Computed values

Sc5GeTe4 [I4/m] was studied in r²SCAN+rVV10, where its crystal elongation from the Wulff construction equals 1, its degree of flatness of the equilibrium particle shape equals 1.03, its relative area of the most exposed facet family in the Wulff construction equals 44 %, its average surface energy γ_avg of the Wulff particle equals 0.64 J m⁻², its formation energy E_f of 5 nm NPs equals -1.152 eV/atom and its degree of sphericity of the equilibrium crystal habit equals 0.85.

orthorhombic AlNi3Sc3 [Cmcm] was studied in DFT (r2SCAN), where its atomic volume equals 16.2 Å^3/atom.

Within hybrid DFT (HSE06), tetragonal lithium calcium germanate (Li2CaGeO4) [I-42m] is found to have a calculated band gap of 6.22 eV.

cubic ReWTi2 [Fm-3m] was studied in DFT (r2SCAN), where its shear modulus G equals 41 GPa and its Young's modulus E equals 115 GPa.

Within DFT (r2SCAN), β-rubidium carbonate is found to have a net magnetic moment μ of 0.00 μB per atom.

Within DFT (r2SCAN), rhombohedral TiScN2 [R-3m] is found to have a ΔEf of -2.07 eV/atom.

Within DFT (r2SCAN), monoclinic InSc3S6 [C2/c] is found to have a ρ of 3.35 g cm⁻³, an energy above the convex hull of competing phases of 44 meV per atom and a cohesive energy Ec of 5.02 eV/atom.

delta-strontium metasilicate was studied in DFT (r2SCAN), where its shear modulus G equals 36 GPa and its Young's modulus E equals 93 GPa.